Calculated properties

WC run on PbO-type iron telluride finished: density of states within about 0.2 eV of the Fermi level = 0.719 states/eV per atom, mean Fermi velocity = 2.827 10⁵ m/s, spin polarisation near the Fermi level = 9.71 %, largest spin moment on one atom = 1.911 μB [experimental value: ordered moment 2 μB (for Fe)]
DFT (LDA) run on Si3C2Ge (I-4m2) finished: density of states within about 0.2 eV of the Fermi level = 0.164 states/eV per atom
r2SCAN+rVV10 run on FeRhPtAl (Pmmm), at 3 GPa finished: density of states within about 0.2 eV of the Fermi level = 0.598 states/eV per atom, mean Fermi velocity = 3.375 10⁵ m/s, spin polarisation near the Fermi level = -72.62 %, largest spin moment on one atom = 3.240 μB
DFT (r2SCAN) run on CoHfGe2Si2 (R3m) finished: density of states within about 0.2 eV of the Fermi level = 0.260 states/eV per atom
DFT (PBE) run on AlRh3 (P-6m2), keeping the Co3Al lattice finished: density of states within about 0.2 eV of the Fermi level = 0.894 states/eV per atom, mean Fermi velocity = 3.684 10⁵ m/s
DFT (PBEsol) run on EuTiO3 (Pm-3m), +2.4% biaxial strain in the (110) plane, other dimensions held (remark: doubtful) finished: density of states within about 0.2 eV of the Fermi level = 0.799 states/eV per atom, spin polarisation near the Fermi level = 74.04 %
DFT (LDA) run on Ta3Nb3CN2 (P3m1), -0.75% biaxial strain in the (0001) plane finished: density of states within about 0.2 eV of the Fermi level = 0.377 states/eV per atom
DFT (PBE) run on MoZr3N4 (Cmmm) finished: density of states within about 0.2 eV of the Fermi level = 0.314 states/eV per atom
vdW-DF-cx run on Pb3Y (Pm-3m) finished: density of states within about 0.2 eV of the Fermi level = 0.595 states/eV per atom, shear modulus (Hill average) = 12.01 GPa, Young's modulus (Hill average) = 33.60 GPa, elastic constant C11 = 60.84 GPa, elastic constant C12 = 52.30 GPa, elastic constant C44 = 23.25 GPa
DFT (LDA) run on Mo3Nb (Cmmm), ε_[010] = -2%, uniaxial finished: density of states within about 0.2 eV of the Fermi level = 0.524 states/eV per atom, mean Fermi velocity = 7.026 10⁵ m/s
DFT (PBE) run on Ga2Pt (I4/mcm) finished: density of states within about 0.2 eV of the Fermi level = 0.392 states/eV per atom
DFT (PBEsol) run on Bi2Pd (I4/mmm), +2.4% biaxial strain in the (001) plane, other dimensions held finished: density of states within about 0.2 eV of the Fermi level = 0.409 states/eV per atom, mean Fermi velocity = 8.497 10⁵ m/s
DFT (r2SCAN) run on Nb4AsP3 (Pmm2), (001) biaxial strain, ε = -1% finished: density of states within about 0.2 eV of the Fermi level = 0.135 states/eV per atom, energy relative to the unstrained cell = 4.001 meV/atom, mean in-plane stress, positive in tension = -3.787 GPa
AM05 run on rock-salt niobium nitride finished: density of states within about 0.2 eV of the Fermi level = 0.479 states/eV per atom
DFT (PBE) run on Si4C3Ge (Amm2) finished: density of states within about 0.2 eV of the Fermi level = 0.104 states/eV per atom
PBEsol+SOC run on TiGePTe2, 2D slab, biaxial in-plane strain ε = -1% finished: density of states within about 0.2 eV of the Fermi level = 0.489 states/eV per atom
BLYP run on BaPd2PAs (P4mm), +1.5% shear strain between [001] and [100] finished: density of states within about 0.2 eV of the Fermi level = 0.307 states/eV per atom, energy relative to the unstrained cell = 0.305 meV/atom, shear stress = 0.239 GPa
DFT (PBEsol) run on B2 cobalt aluminide (Pm-3m) finished: density of states within about 0.2 eV of the Fermi level = 0.407 states/eV per atom, shear modulus (Hill average) = 117.8 GPa, Young's modulus (Hill average) = 294.2 GPa, elastic constant C11 = 301.5 GPa, elastic constant C12 = 142.2 GPa, elastic constant C44 = 153.1 GPa [experimental value: Young's modulus 294 GPa (B2)]
LAK run on NbTaC2 (P-6m2) finished: density of states within about 0.2 eV of the Fermi level = 0.334 states/eV per atom, mean Fermi velocity = 4.698 10⁵ m/s
r2SCAN+D3(BJ) run on AlAuI4 (R-3m) finished: density of states within about 0.2 eV of the Fermi level = 0.874 states/eV per atom
SCAN run on GaAlSb2 (C2/m) (remark: doubtful: the k-mesh, or the interpolation on it, may be too coarse) finished: density of states within about 0.2 eV of the Fermi level = 0.339 states/eV per atom, mean Fermi velocity = 9.943 10⁵ m/s
rev-vdW-DF2 run on PbSi3C3Sn (P3m1) finished: density of states within about 0.2 eV of the Fermi level = 0.229 states/eV per atom
DFT (PBE) run on AuPdLi2 (Fm-3m) finished: density of states within about 0.2 eV of the Fermi level = 0.248 states/eV per atom, mean Fermi velocity = 9.720 10⁵ m/s
DFT (LDA) run on NbBiLi2Se6 (P4/m), at a pressure of 2 GPa finished: density of states within about 0.2 eV of the Fermi level = 0.356 states/eV per atom